{"compound": "KLuO2", "space_group": "P63/mmc", "system": "at 10 GPa", "method": "DFT-HSE06", "volumetric change [%]": -8.703}